First-principles data

B3 aluminum antimonide, F atom occupying a Sb lattice site (F_Sb), at the chemical-potential limit giving the lowest formation energy, Δμ(F) = -5.22 eV, Δμ(Sb) = -0.48 eV (elemental references) / r2SCAN+rVV10 with HSE06 band edges (remark: not checked against measurements) / formation energy in the +2 charge state with the Fermi level at the valence band maximum: 2.48 eV / formation energy in the +1 charge state with the Fermi level at the valence band maximum: 2.94 eV / formation energy in the 0 charge state with the Fermi level at the valence band maximum: 3.18 eV / formation energy in the -1 charge state with the Fermi level at the valence band maximum: 4.40 eV / formation energy in the -2 charge state with the Fermi level at the valence band maximum: 5.46 eV / defect formation enthalpy with the Fermi energy at midgap: 3.18 eV
ZrO2(-111) (monoclinic, hydroxylated, 4.5 bridging OH/nm²), band of the antisymmetric Si-C stretch of CH3 bonded to Si (mixed with the rock of CH3 bonded to Si; one mode per cell) at the reacting site after the step O-H* + SiMe3(NMe2) → O-SiMe3* + HNMe2, lateral cell size 1.3 nm² / DFT (PBEsol) (remark: such values missed their lab check in r2SCAN+rVV10; the product may have lower forms) / harmonic wavenumber: 659 cm^-1
the aqueous conversion of [CeF(H2O)7]³⁺ (square antiprismatic, singlet) to [CeF(H2O)6]³⁺ (pentagonal bipyramidal, singlet), balanced by liquid water / LC-ωPBE-D3(BJ)/SMD//B3LYP-D4 with no outer waters (remark: not checked against measurements) / change in standard Gibbs free energy at 25 °C: 7.3 kJ/mol
H_i defect in amorphous Ga-Zn oxide, cation ratio Ga:Zn = 1:5, averaged over sites / HISS (remark: a learned potential made the glass; not checked against measurements; some of its traps are shallow in r2SCAN, and may ionise in a larger cell) / energy of a hydroxyl group with two neighbouring trapped electrons, referenced to the hydride (net charge -1): 0.15 eV